Calculated properties

CrPt3 [P63/mmc], on the lattice of CrCo3
functional: r2SCAN
density of states within about 0.2 eV of the Fermi energy: 1.083 states/eV per atom

L12 LaPd3
functional: LDA
density of states within about 0.2 eV of the Fermi energy: 0.231 states/eV per atom
mean carrier speed at the Fermi energy: 7.628 10⁵ m/s

TaTi2O6 [P312]
functional: r2SCAN
density of states within about 0.2 eV of the Fermi energy: 0.435 states/eV per atom
degree of spin polarisation around EF: 92.63 %
maximum site-projected spin moment: 0.501 μB

MoW2Al6 [C222]
functional: r2SCAN
density of states within about 0.2 eV of the Fermi energy: 0.668 states/eV per atom